Q: What does rev-vdW-DF2 give for the fragmentation of adsorbed CH2NH into CH2 and NH adspecies on Al-terminated Ni2Al3(10-11) (remark: not checked against measurements)?
A: The reaction energy for separately adsorbed reactants and products is -0.81 eV.

Q: What does r2SCAN+rVV10//rev-vdW-DF2 give for the reaction Ir(cod)(Cp)* + O* → Ir(cyclo[CH2CH2CHCHCH2CHCHCH])(Cp)* + OH* on Ir(100) (cod: 1,5-cyclooctadiene) (remark: this method puts whole depositions too far uphill; an adsorbate's ring lies on the surface, and has nearly left its metal)?
A: The reaction energy for separately adsorbed reactants and products is -3.83 eV.

Task: estimate the rev-vdW-DF2 result for the reaction Al(Me-amd)Cl2* → AlCl2* + Me-amd* on Al/Cu-terminated η2-CuAl(001) (axes b < c < a) (Me-amd: N,N'-dimethylacetamidinate) (remark: this method puts whole depositions too far uphill).
Answer: reaction energy for separately adsorbed reactants and products -0.06 eV

Task: estimate the optB88-vdW//rev-vdW-DF2 result for the reaction SiI* → I* + Si* on Si/Ti-terminated Ti5Si3(0001) (remark: not checked against measurements; the program warned about an electronic state).
Answer: reaction energy for separately adsorbed reactants and products -1.38 eV

Task: estimate the rev-vdW-DF2//r2SCAN+rVV10 result for the etch step (*Ge)GeF3 + *Ge-F → *Ge + *Ge + GeF4(g) (GeF4 leaving, with a neighbour's F; once the site has reacted with 2 F2) on Si0.5Ge0.5(100)-(2×1), with one F on each dimer atom (1.22 nm² cell) (remark: r2SCAN+rVV10 missed its lab check on desorption; one random arrangement of the alloy).
Answer: overall reaction energy to the desorbed products 1.22 eV and product desorption energy 0.37 eV

Task: estimate the r2SCAN+rVV10//rev-vdW-DF2 result for the reaction Al(dmap)Cl* → AlCl* + dmap* on Al-terminated NiAl(100) (dmap: 1-dimethylamino-2-propoxide) (remark: this method puts whole depositions too far uphill).
Answer: reaction energy for separately adsorbed reactants and products -0.15 eV

Q: What does r2SCAN+rVV10//rev-vdW-DF2 give for the reaction SiH3CH3* → CH3* + SiH3* on Si-terminated hexagonal MoSi2(10-11) (remark: not checked against measurements)?
A: The reaction energy for separately adsorbed reactants and products is -0.97 eV.

Task: estimate the optB88-vdW//rev-vdW-DF2 result for the C2H4* + O* → CH2CH* + OH* step on the (100) surface of Rh (remark: not checked against measurements).
Answer: reaction energy for separately adsorbed reactants and products -0.13 eV

Task: estimate the r2SCAN+rVV10//rev-vdW-DF2 result for *Al(CH3)3F + *RuF4 → *Al(CH3)2F + *Ru(CH3)F4 on the mixed Al/Ru-terminated RuAl(110) surface (remark: this method puts whole depositions too far uphill; a bond is so stretched that an adsorbate may be little more than its pieces; the energy of spin polarization is rev-vdW-DF2's; the slab's lower magnetic state isn't used).
Answer: reaction energy for separately adsorbed reactants and products -0.68 eV

Q: What does RPBE//r2SCAN+rVV10 give for the etch step F(g) → F (on the site's own Si), with none of the surface's bonds parted (the first reaction of F• near the Si-Si back bond of (*Si)3SiBr) on Si(111), with one Br on each top Si atom (1.15 nm² cell) (remark: not checked against measurements; its electronic state is in doubt)?
A: The reaction energy from the separated reactants to the product is -2.25 eV.

Q: What does r2SCAN+rVV10//rev-vdW-DF2 give for the dissociation of adsorbed CH3CH2I into adsorbed CH2CH2I and H on I-precovered Ru(0001) (4.9 I atoms per nm²) (1.02 nm² cell) (remark: not checked against measurements; an adsorbed state may be short-lived)?
A: The reaction energy for separately adsorbed reactants and products is 0.49 eV.

Q: What does rev-vdW-DF2 give for the reaction Al(N(CH3)2)2(Cp)* → Al(N(CH3)2)2* + (Cp)* on Al/Cu-terminated θ-CuAl2(101) (remark: this method puts whole depositions too far uphill; the surface itself rearranges)?
A: The reaction energy for separately adsorbed reactants and products is 0.05 eV.

Q: What does optB88-vdW//rev-vdW-DF2 give for the reaction Pt(MeCp)(CH3)3* + O* → Pt(cyclo[C(CH2)CHCHCHCH])(CH3)3* + OH* on Pt(111) (remark: this method puts whole depositions too far uphill; an adsorbate's ring lies on the surface, and has nearly left its metal)?
A: The reaction energy for separately adsorbed reactants and products is -1.25 eV.

Q: What does optB88-vdW//rev-vdW-DF2 give for Ta(CH3)(NH)Cl* → Ta(CH3)Cl* + NH* on TaN(10-11) (ε phase, N-term.) (remark: this method puts whole depositions too far uphill)?
A: The reaction energy for separately adsorbed reactants and products is 0.48 eV.

Q: What does rev-vdW-DF2 on r2SCAN+rVV10 geometries give for the reaction Si-O + HF → Si-F + H-O of one molecule with one Si-O bond in amorphous Y2Si2O7 (at one 1.57 Å bond picked for a low transition state, with the attacked Si bonded to 4 O, and the leaving O to 1 Si and 2 Y at angles of 125° and 140° to the bond) (remark: the same calculation in r2SCAN+rVV10 missed its lab check on reaction energies; a learned potential made the glass; other bonds change too; the search is unsure in glasses with a metal; the attacked bond doesn't fully break)?
A: The net reaction energy E_rxn (reference: molecule in vacuum and empty glass matrix, negative values favorable) is -0.15 eV.

Q: What does r2SCAN+rVV10//rev-vdW-DF2 give for CH3NCH2(a) → CH3NCH(a) + H(a) on CoSi2(110)-Co/Si (remark: not checked against measurements)?
A: The reaction energy for separately adsorbed reactants and products is 0.03 eV.

Q: What does optB88-vdW//rev-vdW-DF2 give for the reaction CH* → C* + H* on Al-terminated D023-ZrAl3(110) (remark: not checked against measurements)?
A: The reaction energy for separately adsorbed reactants and products is 0.62 eV.

Q: What does rev-vdW-DF2//r2SCAN+rVV10 give for the reaction O-Zr(C5H5)(NMe2)2* + OH → O-Zr(C5H5)(NMe2)(OH)* + NMe2 (ligand's substitution by a radical; following O-H* + ZrCp(NMe2)3 → O-Zr(C5H5)(NMe2)2* + HNMe2; the grafted Zr is bonded to two O of the surface) on hydroxylated monoclinic ZrO2(-111) surface with a bridging OH density of 4.5 nm⁻² (1.33 nm² cell) (remark: not checked against measurements)?
A: The overall reaction energy, from separated reactants to separated products is -2.25 eV.